{"compound": "barium strontium tantalum oxide (Ba2SrTaO6)", "space_group": "C2/m, monoclinic", "method": "DFT-r2SCAN", "V_zz(Ba) [×10²¹ V/m²]": -5.06, "electric field gradient asymmetry η at the barium nucleus": 0.87, "absolute value of the nuclear quadrupole coupling constant of barium [MHz]": 28.8, "Ba NQR frequency ν_NQR (highest line) [MHz]": 16.1, "V_zz(Sr) [×10²¹ V/m²]": -3.70, "electric field gradient asymmetry η at the strontium nucleus": 0.04}
{"compound": "lanthanum nickel rhodium germanide (La2Ni3RhGe4)", "space_group": "P-4m2, tetragonal", "method": "DFT-r2SCAN", "V_zz(La) [×10²¹ V/m²]": 2.26, "electric field gradient asymmetry η at the lanthanum nucleus": 0.84, "absolute value of the nuclear quadrupole coupling constant of lanthanum [MHz]": 11.3, "La NQR frequency ν_NQR (highest line) [MHz]": 2.24, "V_zz(Rh) [×10²¹ V/m²]": -2.55, "electric field gradient asymmetry η at the rhodium nucleus": 0.00}
{"compound": "potassium lithium actinium antimonide (KLi2AcSb2)", "space_group": "P-3m1, trigonal", "method": "r2SCAN+rVV10", "V_zz(K) [×10²¹ V/m²]": -1.02, "electric field gradient asymmetry η at the potassium nucleus": 0.00, "absolute value of the nuclear quadrupole coupling constant of potassium [MHz]": 1.48, "K NQR frequency ν_NQR (highest line) [MHz]": 0.741, "V_zz(Li) [×10²¹ V/m²]": 0.25, "electric field gradient asymmetry η at the lithium nucleus": 0.00}
{"compound": "La2TiCuAs2O2", "space_group": "P-4m2, tetragonal", "method": "DFT-r2SCAN", "V_zz(La) [×10²¹ V/m²]": 5.50, "electric field gradient asymmetry η at the lanthanum nucleus": 0.48, "absolute value of the nuclear quadrupole coupling constant of lanthanum [MHz]": 27.4, "La NQR frequency ν_NQR (highest line) [MHz]": 5.73, "V_zz(Ti) [×10²¹ V/m²]": -0.11, "electric field gradient asymmetry η at the titanium nucleus": 0.33}
{"compound": "Ca3Mg4Rh4 intermetallic", "space_group": "Immm, orthorhombic", "method": "DFT-r2SCAN", "V_zz(Mg) [×10²¹ V/m²]": -0.32, "electric field gradient asymmetry η at the magnesium nucleus": 0.73, "absolute value of the nuclear quadrupole coupling constant of magnesium [MHz]": 1.56, "Mg NQR frequency ν_NQR (highest line) [MHz]": 0.430}
{"compound": "La3Sb2O", "space_group": "Pnma, orthorhombic", "method": "r2SCAN+rVV10", "V_zz(O) [×10²¹ V/m²]": 0.62, "electric field gradient asymmetry η at the oxygen nucleus": 0.60, "absolute value of the nuclear quadrupole coupling constant of oxygen [MHz]": 0.387, "O NQR frequency ν_NQR (highest line) [MHz]": 0.109}
{"compound": "Ta4NbW4 intermetallic", "space_group": "I4/mmm, tetragonal", "method": "DFT-r2SCAN", "V_zz(Ta) [×10²¹ V/m²]": 9.87, "electric field gradient asymmetry η at the tantalum nucleus": 0.62, "absolute value of the nuclear quadrupole coupling constant of tantalum [MHz]": 757, "Ta NQR frequency ν_NQR (highest line) [MHz]": 156, "V_zz(Nb) [×10²¹ V/m²]": -0.31, "electric field gradient asymmetry η at the niobium nucleus": 0.00}
{"compound": "La3Ni13B2", "space_group": "P6/mmm", "method": "DFT-r2SCAN", "V_zz(B) [×10²¹ V/m²]": -0.44, "electric field gradient asymmetry η at the boron nucleus": 0.00, "absolute value of the nuclear quadrupole coupling constant of boron [MHz]": 0.434, "B NQR frequency ν_NQR (highest line) [MHz]": 0.217}
{"compound": "AgC12N2H8Cl", "space_group": "C2, monoclinic", "method": "r2SCAN+rVV10", "V_zz(Cl) [×10²¹ V/m²]": 8.11, "electric field gradient asymmetry η at the chlorine nucleus": 0.46, "absolute value of the nuclear quadrupole coupling constant of chlorine [MHz]": 16.0, "Cl NQR frequency ν_NQR (highest line) [MHz]": 8.29}
{"compound": "KEuPSe4", "space_group": "P21/m, monoclinic", "method": "r2SCAN+rVV10", "V_zz(K) [×10²¹ V/m²]": 0.99, "electric field gradient asymmetry η at the potassium nucleus": 0.74, "absolute value of the nuclear quadrupole coupling constant of potassium [MHz]": 1.45, "K NQR frequency ν_NQR (highest line) [MHz]": 0.788, "V_zz(Eu) [×10²¹ V/m²]": -7.25, "electric field gradient asymmetry η at the europium nucleus": 0.62}
{"compound": "yttrium cobalt silicide (YCo4Si2)", "space_group": "P42/mnm, tetragonal", "method": "DFT-r2SCAN", "V_zz(Y) [×10²¹ V/m²]": 2.36, "electric field gradient asymmetry η at the yttrium nucleus": 0.23, "V_zz(Co) [×10²¹ V/m²]": 2.08, "electric field gradient asymmetry η at the cobalt nucleus": 0.27, "absolute value of the nuclear quadrupole coupling constant of cobalt [MHz]": 21.1, "Co NQR frequency ν_NQR (highest line) [MHz]": 4.48}
{"compound": "Ba3MgRu2O9", "space_group": "P-3m1", "method": "DFT-r2SCAN", "V_zz(Mg) [×10²¹ V/m²]": -0.015, "electric field gradient asymmetry η at the magnesium nucleus": 0.00, "absolute value of the nuclear quadrupole coupling constant of magnesium [MHz]": 0.071, "Mg NQR frequency ν_NQR (highest line) [MHz]": 0.021, "V_zz(Ru) [×10²¹ V/m²]": -0.62, "electric field gradient asymmetry η at the ruthenium nucleus": 0.00}